crystal, space group, functional, result
Zr3RuAl3Sn2, P-62m, optB88-vdW, density of states within about 0.2 eV of the Fermi level 0.617 states/eV per atom
CoW, Pmma, HSEsol+SOC, density of states within about 0.2 eV of the Fermi level 0.614 states/eV per atom; mean Fermi velocity 4.944 10⁵ m/s